Calculated properties

[DFT (r2SCAN)] Ag₃AlGa₂S₆ (P31m, no. 157): heat of formation = -0.62 eV/atom
[hybrid DFT (HSE06)] Sr2CaAl (P4/mmm) (remark: doubtful: it includes the strain energy of another functional's geometry): heat of formation = -0.07 eV/atom
[r2SCAN+D3(BJ)] YTlSe₃ (R3m, no. 160): heat of formation = -1.20 eV/atom
[vdW-DF3-opt1] MgHf₃N₄ (Pm3̄m, no. 221): heat of formation = -1.93 eV/atom
[OFR2] IrZn₂Ge (P6₃/mmc, no. 194): heat of formation = -0.24 eV/atom
[DFT (r2SCAN)] SnSi₂Ge (Imm2, no. 44): heat of formation = 0.13 eV/atom
[DFT (r2SCAN)] SnSi4GeC4 (Cm): heat of formation = 0.15 eV/atom
[DFT (PBEsol)] Sc5Al3N8 (Pmmm): heat of formation = -1.68 eV/atom